InSbS3Se [P1] by HSE → unit-cell parameter a 6.034 Å, b 6.147 Å, cell parameter along the c axis 6.543 Å, calculated density 3.705 g cm⁻³, average nearest-neighbor distance ⟨d_NN⟩ 2.390 Å, mean Sb–neighbor distance (4 nearest neighbors) 2.379 Å
Tl2CuAsO4 [P21], substitutional P impurity at the As site (P(As)), 1 out of 4 by HSE → unit-cell parameter a 6.660 Å, b 5.394 Å, cell parameter along the c axis 8.891 Å, average distance from the dopant site to its 4 nearest neighbors 1.545 Å, relative change in volume per atom -1.392 %
TaNbRu3Co3 [P-4m2] by r²SCAN → unit-cell parameter a 3.768 Å, cell parameter along the c axis 7.440 Å
Al6NAsSb4 [C2], Bi substituting for Sb (site 1 of 4), 1 in 16 by r²SCAN → unit-cell parameter a 5.785 Å, b 17.19 Å, cell parameter along the c axis 5.804 Å, average distance from the dopant site to its 4 nearest neighbors 2.653 Å, relative change in volume per atom 0.354 %
Ni2RhAl4 [I4/mmm] by r²SCAN → unit-cell parameter a 2.749 Å, cell parameter along the c axis 25.29 Å, calculated density 5.704 g cm⁻³, average nearest-neighbor distance ⟨d_NN⟩ 2.542 Å, mean Rh–neighbor distance (14 nearest neighbors) 2.711 Å
Sc2ZrO [Cmmm] by r²SCAN → unit-cell parameter a 4.850 Å, b 9.106 Å, cell parameter along the c axis 3.191 Å, calculated density 4.645 g cm⁻³, average nearest-neighbor distance ⟨d_NN⟩ 2.230 Å, mean O–neighbor distance (6 nearest neighbors) 2.252 Å
HfNi2Si2 [I4/mmm], substitutional Ge impurity at the Ni site (Ge(Ni)), 1 out of 10 by r²SCAN → unit-cell parameter a 3.716 Å, cell parameter along the c axis 9.800 Å, average distance from the dopant site to its 4 nearest neighbors 2.420 Å, relative change in volume per atom 1.441 %
UOTe (uranium oxide telluride) [P4/nmm], substitutional S impurity at the O site (S(O)), 1 out of 8 by GGA-PBEsol → unit-cell parameter a 3.996 Å, cell parameter along the c axis 7.408 Å, average distance from the dopant site to its 4 nearest neighbors 2.527 Å, relative change in volume per atom 3.095 %
CdSn2Te3 [I4/mmm], substitutional Ge impurity at the Sn site (Ge(Sn)), 1 out of 10 by r²SCAN → unit-cell parameter a 4.427 Å, cell parameter along the c axis 18.67 Å, average distance from the dopant site to its 6 nearest neighbors 3.040 Å, relative change in volume per atom -1.189 %
ScAgSe2 [P-3m1] by r²SCAN → unit-cell parameter a 3.899 Å, cell parameter along the c axis 6.625 Å
SrPb2Te3 [C2/m] by r²SCAN → unit-cell parameter a 8.073 Å, b 14.04 Å, cell parameter along the c axis 4.668 Å
Sc2TiB6 [P-31m], substitutional Lu impurity at the Sc site (Lu(Sc)), 1 out of 12 by r²SCAN → unit-cell parameter a 5.384 Å, cell parameter along the c axis 3.430 Å, average distance from the dopant site to its 12 nearest neighbors 2.512 Å, relative change in volume per atom 0.642 %